Calculated properties

With DFT-PBEsol, we obtain for a substitutional Sn impurity at the C site (site 3 of 3) in 6H-SiC (on 1 of 24 sublattice sites) (remark: doubtful: the cell, or its vacuum, may be too small for this result) a substitution energy E_sub of 7.9 eV.